* NiMo2O7 (P-3), (0001)-oriented surface: HSE06, as a correction to r²SCAN+U+rVV10 HSE06 ionisation potential (IP) 9.95 eV, HSE06 electron affinity of the most stable surface 6.57 eV
* In5O5(OH)Cl4 (P21/m), (001) surface: HSE06, as a correction to r²SCAN+rVV10 HSE06 ionisation potential (IP) 8.89 eV, E_vac − EC (HSE06) 6.90 eV
* AsP3S6 (P21/m), (001)-oriented surface: HSE06, as a correction to r²SCAN+rVV10 (remark: about 0.5 eV less on a face of like energy) HSE06 ionisation potential (IP) 6.19 eV, E_vac − EC (HSE06) 3.15 eV
* AgIn2SbTe2 (I-4m2), (001)-oriented surface, atoms: as cut: HSE06, as a correction to r²SCAN+rVV10 HSE06 ionisation potential (IP) 4.00 eV, E_vac − EC (HSE06) 3.37 eV
* Ni2V2O7 (P-3), (0001)-oriented surface, against: GaN: HSE06, as a correction to r²SCAN+rVV10 HSE06 ionisation potential (IP) 9.74 eV, E_vac − EC (HSE06) 7.29 eV
* LiCu2TaS4 (P-42m), (001)-oriented surface, against: water: HSE06, as a correction to r²SCAN+rVV10 HSE06 ionisation potential (IP) 4.46 eV, E_vac − EC (HSE06) 1.59 eV
* RuVO2F6 (Amm2), (010)-oriented surface: HSE06, as a correction to r²SCAN+rVV10 (remark: the crystal distorts in a learned potential) HSE06 ionisation potential (IP) 10.56 eV, HSE06 electron affinity of the most stable surface 7.97 eV
* YIrO4 (P21/c), (100)-oriented surface: HSE06, as a correction to r²SCAN+rVV10 HSE06 ionisation potential (IP) 5.20 eV, HSE06 electron affinity of the most stable surface 4.03 eV
* KMgAs (P4/nmm), (100)-oriented surface: HSE06, as a correction to r²SCAN+rVV10 (remark: about 0.4 eV less on a face of like energy) HSE06 ionisation potential (IP) 3.95 eV, E_vac − EC (HSE06) 1.66 eV
* N2H8ThW6S20Br14 (P-1), (001)-oriented surface: HSE06, as a correction to r²SCAN+rVV10 HSE06 ionisation potential (IP) 5.10 eV, E_vac − EC (HSE06) 2.09 eV
* TiWO5 (C2/m), (100) surface: HSE06, as a correction to r²SCAN+rVV10 HSE06 ionisation potential (IP) 9.95 eV, HSE06 electron affinity of the most stable surface 6.89 eV
* BiScO4 (P2/c), (101)-oriented surface: HSE06, as a correction to r²SCAN+rVV10 (remark: about 1.5 eV less on a face of like energy) HSE06 ionisation potential (IP) 8.07 eV, HSE06 electron affinity of the most stable surface 5.15 eV
* TlIn3O3(OH)5F (Pmn21), (010) surface: HSE06, as a correction to r²SCAN+rVV10 HSE06 ionisation potential (IP) 9.08 eV, HSE06 electron affinity of the most stable surface 6.57 eV
* Na2Cr2O7 (P-3), (11-20) surface: HSE06, as a correction to r²SCAN+rVV10 (remark: the crystal distorts in a learned potential) HSE06 ionisation potential (IP) 7.98 eV, HSE06 electron affinity of the most stable surface 5.11 eV
* CuCrO4 (P21/c), (101) surface: HSE06, as a correction to r²SCAN+rVV10 (remark: about 0.4 eV more on a face of like energy) HSE06 ionisation potential (IP) 8.11 eV, HSE06 electron affinity of the most stable surface 5.21 eV
* ordered GeSe1.5S0.5 (I41/acd), (112)-oriented surface: HSE06, as a correction to r²SCAN+rVV10 HSE06 ionisation potential (IP) 6.35 eV, E_vac − EC (HSE06) 4.06 eV